DFT results

PBEsol gives Sc12MnCoTe4 (P-62m) a N(E) within ~0.4 eV of E$_{F}$ of 1.016 states/eV per atom.
optB88-vdW predicts that Ta2N2PCl (Pc) has a N(E) within ~0.4 eV of E$_{F}$ of 0.277 states/eV per atom.
PBE gives Zr$_{3}$Nb$_{3}$CN$_{5}$ (Cm, No. 8) (constrained to the Ta$_{3}$Nb$_{3}$CN$_{5}$ lattice) a N(E) within ~0.4 eV of E$_{F}$ of 0.359 states/eV per atom.
PW91+SOC predicts that Hf$_{5}$NbC$_{3}$N$_{3}$ (P3m1, No. 156) has a N(E) within ~0.4 eV of E$_{F}$ of 0.260 states/eV per atom.
PBE predicts that WNb$_{3}$S$_{7}$Se (P3m1, No. 156) (remark: doubtful) has a N(E) within ~0.4 eV of E$_{F}$ of 0.525 states/eV per atom.
rev-vdW-DF2 predicts that VMoSeTe3 (P-3m1) has a N(E) within ~0.4 eV of E$_{F}$ of 0.359 states/eV per atom, a spin polarisation near the Fermi level of -17.03 % and a maximum site-projected spin moment of 0.794 μ_B.
PBEsol predicts that HfWVC3 (P-3m1) (at 5 GPa) has a N(E) within ~0.4 eV of E$_{F}$ of 0.424 states/eV per atom.
RPBE gives an ultrathin sheet of CrTe$_{2}$ (chromium ditelluride) a N(E) within ~0.4 eV of E$_{F}$ of 0.401 states/eV per atom and a maximum site-projected spin moment of 2.466 μ_B.
PBE gives Nb$_{4}$Pt$_{3}$P$_{8}$ (P$\bar{4}$m2, No. 115) a N(E) within ~0.4 eV of E$_{F}$ of 0.463 states/eV per atom.
LDA predicts that Mg$_{2}$HgIn$_{2}$Sn (Pm, No. 6) has a N(E) within ~0.4 eV of E$_{F}$ of 0.373 states/eV per atom.
PW91 predicts that simple cubic germanium has a N(E) within ~0.4 eV of E$_{F}$ of 0.489 states/eV per atom.
optB88-vdW gives VGe$_{2}$Sb (P3m1, No. 156) a N(E) within ~0.4 eV of E$_{F}$ of 0.662 states/eV per atom.
optB88-vdW gives InB$_{5}$N$_{5}$Sb (P3m1, No. 156) a N(E) within ~0.4 eV of E$_{F}$ of 0.189 states/eV per atom.
GFN1-xTB (tight binding) predicts that NbSSe (P3m1, No. 156) (+2.4% (0001) biaxial strain, out-of-plane dimension fixed) has a N(E) within ~0.4 eV of E$_{F}$ of 1.053 states/eV per atom, an E(ε) − E(0) of 8.745 meV atom⁻¹ and a ⟨σ$_{∥}$⟩ (tension positive) of 3.139 GPa.
PBEsol gives cubic BaFeO3 (Pm-3m) (spins ferromagnetic) a N(E) within ~0.4 eV of E$_{F}$ of 0.262 states/eV per atom, a spin polarisation near the Fermi level of -22.77 % and a maximum site-projected spin moment of 2.859 μ_B.
r2SCAN+SOC predicts that Ru$_{2}$PS$_{2}$Br (P2$_{1}$, No. 4) (+0.75% (001) biaxial strain) (remark: doubtful: the average over energy may be far from the value at the Fermi level itself, and can even change the other way) has a N(E) within ~0.4 eV of E$_{F}$ of 0.172 states/eV per atom.